DFT results

## Hf₂TiSe₆, nanosheet, in-plane uniaxial ε = -1%, ⊥ shortest lattice translation
PET-OMat-S (machine-learned potential) results
E_strain: 0.745 meV/atom
in-plane uniaxial stress (+ tensile, − compressive): -0.616 N/m

## BaCaSn₂O₆ (Pm, monoclinic)
MACE-MPA-0 (machine-learned potential) results
remark: without LO-TO splitting
highest Γ-point phonon frequency: 713 cm^-1

## MgH4As2O8 (P-1)
DFT-PBE results
calculated smallest valence-to-conduction band gap at the same k-point: 3.580 eV

## LiSbO₂ (R-3m, rhombohedral)
SevenNet-l3i5+D3(BJ) (machine-learned potential) results
lowest q = 0 optical phonon frequency ν_opt (minus sign if imaginary): -179.4 cm^-1

## SnPtS4 (P2/m)
DFT-PBE results
direction-averaged hole mass m_h (harmonic mean): 0.535 m0

## Ga₃P₂As (P3m1, trigonal)
DFT (LDA) results
G_H: 52.29 GPa
Young's modulus (Voigt–Reuss–Hill average): 130.1 GPa
elastic modulus C11: 163.2 GPa
elastic modulus C12: 50.08 GPa
elastic modulus C13: 40.16 GPa

## MnCoNi₆ (P4/mmm, tetragonal), uniaxial strain ∥ [001]: +2%
DFT-PBEsol results
density of states N(E) averaged over approximately E_F ± 0.2 eV: 1.169 states/eV per atom
near-E_F spin polarization: -61.68 %
largest single-site spin moment (m_max): 3.227 μB
E_strain: 2.501 meV/atom
uniaxial stress σ (positive in tension): 3.703 GPa

## Ga5P2Bi3 (Imm2)
PET-OMAD-S (machine-learned potential) results
bulk modulus B: 50 GPa

## Fe₃PtNi₄ (P4/mmm, tetragonal)
MACE-MPA-0 (machine-learned potential) results
G_H: 88.61 GPa
Young's modulus (Voigt–Reuss–Hill average): 231.9 GPa
elastic modulus C11: 341.7 GPa
elastic modulus C12: 93.47 GPa
elastic modulus C13: 159.4 GPa
elastic modulus C33: 316.2 GPa

## B₄AlNP₄ (R3m, rhombohedral)
PBEsol0 results
calculated band gap: 2.5 eV

## La₄MgOS₆ (P6₃mc, hexagonal)
DFT (r2SCAN) results
m_e*: 2.76 m0

## ReRh (P4/mmm, tetragonal), uniaxial strain ∥ [110]: +2%
vdW-DF-C09 results
density of states N(E) averaged over approximately E_F ± 0.2 eV: 0.950 states/eV per atom
average v_F: 5.111 10⁵ m/s
E_strain: 6.472 meV/atom
uniaxial stress σ (positive in tension): 7.115 GPa

## SnPI (P3m1)
vdW-DF2 results
remark: without LO-TO splitting
highest Γ-point phonon frequency: 246 cm^-1

## Sn₂CO₆ (C222, orthorhombic)
SevenNet-0 (machine-learned potential) results
formation energy from the elements: -1.1 eV/atom

## Al₂SeS (P-6m2, hexagonal)
PBE+D4 results
atomic volume: 23 A^3/atom

## NaMoS₃ (Pm-3m, cubic)
DFT (LDA) results
formation energy from the elements: -0.6 eV/atom